Calculated properties

vanadium substituting for W next to a vacancy of S in an isolated, free-standing 2H-WS2 monolayer | HSE06 hybrid DFT (remark: such sites, shapes and spins missed their lab check) | total magnetic moment (spin only) in charge state -1 0.0 μ_B | V–S bond length to the nearest neighbor (q = -1) 2.30 Å | V Bader charge, charge state -1 1.37 e | total magnetic moment (spin only) in charge state -2 1 μ_B | V–S bond length to the nearest neighbor (q = -2) 2.33 Å | V Bader charge, charge state -2 1.37 e
SrTiO3 in the perovskite structure with 1 La and 1 Al substituting for Sr and Ti, respectively, per 4 f.u., lowest arrangement found, (110) film at -2% biaxial strain, space group Pm, pseudocubic axes a ≤ b | DFT (PBEsol) (remark: not checked against measurements; for one orientation of the dopants; its symmetry isn't settled) | unit cell parameter a 3.853 Å | lattice parameter b 3.853 Å | unit-cell dimension c 3.783 Å | cell volume per formula unit 56.11 Å³ | average cation–anion–cation bond angle between linked octahedra 167.8 degrees | largest cell-angle deviation Δθ_max from 90° 2.1 degrees
cadmium-doped wurtzite ZnO (8.33% of cation sites), stress-free, one quasi-random Zn44Cd4O48 cell, lowest unconstrained path found for polarization reversal in 48 formula units | HSE06 on r²SCAN+rVV10 geometries | computed band gap (at the transition state) 2.4 eV
amorphous InGaZnO4 cooled from the melt at 270 K/ps, Zn atom (neighbours O at 1.87, 2.00 and 2.12 Å; H at 1.64 Å; nearest metal Ga at 2.95 Å; 1.64 Å from the defect) at interstitial H (charge -1; as H on metal; nearest metals Zn at 1.6 Å, In at 2.1 Å, Ga at 2.3 Å, Ga at 2.9 Å and Ga at 3.0 Å) | r2SCAN meta-GGA (remark: such values missed their lab check; a learned potential made the glass; usually not the lowest form at this charge) | ⁶⁷Zn quadrupole coupling constant (C_Q) 25.3 MHz | quadrupole asymmetry parameter η 0.67
clean tungsten (110) surface, tetrakis(dimethylamido)hafnium adsorbed on a full inhibitor layer of C6H6 (bound by C6H6 → C6H5* + ½ H2; 2.7 per nm²), less one molecule per cell,, 1.48 nm² cell | optB88-vdW//r²SCAN+rVV10 (remark: not checked against measurements) | molecular adsorption energy (negative if bound) -1.09 eV
gaseous InMe(hfac), name: (hexafluoroacetylacetonato)(methyl)indium | binary-encounter-Bethe (BEB) theory on Hartree-Fock orbitals with an ωB97M-V threshold (remark: not checked against measurements) | k_ion (Maxwellian electrons, k_BT = 2 eV) 4.3e-16 m³/s | k_ion (Maxwellian electrons, k_BT = 3 eV) 2.9e-15 m³/s | k_ion (Maxwellian electrons, k_BT = 5 eV) 1.8e-14 m³/s | k_ion (Maxwellian electrons, k_BT = 10 eV) 1.1e-13 m³/s
non-crystalline In–Ga–Zn oxide with [In]:[Ga]:[Zn] = 2:2:1, O atom (bonded to 2 In and 1 Ga at 1.82 to 2.11 Å), defect-free, quenched sample 6 | r²SCAN with semicore states (remark: such values missed their lab check; a learned potential made the glass) | ¹⁷O quadrupolar coupling constant C_Q 4.96 MHz
wurtzite AlN (space group P63mc), Ge on the Al site (Ge_Al), charge 0, spin 1/2, about Cs symmetry, nucleus: Al with 4 N at 1.89 to 1.90 Å, 5.22 Å from the atom with the most spin, mean of 2 alike | HSE06 hybrid DFT (remark: this charge is never the stable one) | ²⁷Al quadrupolar coupling constant 1.84 MHz | η 0.22 | spin density integrated over the atom's Voronoi cell 0.003 electrons | l = 0 projected spin population in the atom's PAW sphere 0.001 electrons | l = 1 component of the spin population in the atom's PAW sphere 0.001 electrons
amorphous Si3N4 surface with 4.3 NH2 nm⁻² and 4.3 NH nm⁻², TiI4 adsorbed, 1.16 nm² cell | transition-state theory on ωB97M-V//r²SCAN+rVV10 (remark: not checked against measurements; one patch of a glass that a learned potential made; the slab has a lower form) | k_B T² d ln k_des/dT for molecular desorption at 250 °C 1.40 eV | log10[k_des,mol (s⁻¹)] at 150 °C 1.1 | log10[k_des,mol (s⁻¹)] at 250 °C 4.4 | log10[k_des,mol (s⁻¹)] at 350 °C 6.5 | log10[k_des,mol (s⁻¹)] at 450 °C 8.1
Ag segregated at the Σ9 (114)[1-10] symmetric tilt grain boundary in bcc Mo, substituting for Mo 1.3 Å from the boundary plane, one solute atom per 0.84 nm² | r2SCAN meta-GGA (remark: this method missed its lab check) | segregation energy from substitutional solution in bulk molybdenum (negative when the solute is bound) -0.49 eV
clean Si(001)-2×1 at an in-plane strain of −3.0%, reaction Al (second layer) + Si (top layer) → Al (top layer) + Si (second layer) (direct exchange between the top two layers; the two bonded atoms swap places directly, with no adatom or vacancy to help), 2.22 nm² cell | transition-state theory on r²SCAN+rVV10 (remark: not checked against measurements; its electronic state is in doubt; the reference surface relaxed to a lower form) | log10 k (k in s⁻¹) at 400 °C 5.2 | log10 k (k in s⁻¹) at 600 °C 7.1 | log10 k (k in s⁻¹) at 800 °C 8.3 | log10 k (k in s⁻¹) at 1000 °C 9.2
rhombohedral GeTe, Pd at an interstitial site (Pd_i), in the growth that favours it most, with chemical potentials relative to the elements of -0.95 eV for Pd | r²SCAN+rVV10 with HSE06 band edges (remark: a lower state may be missing; not checked against measurements) | defect formation energy at the valence band maximum (q = +2) 1.77 eV | defect formation energy at the valence band maximum (q = 0) 1.31 eV | defect formation energy with E_F halfway between the VBM and CBM 1.31 eV